Computed values

crystal, symmetry, functional, mean atomic volume [A^3/atom]
Sn2GePb9, P3m1, AM05, 38.7
Ge4HfTa2V4Zr, No. 107, MACE-MPA-0 (machine-learned potential), 16.0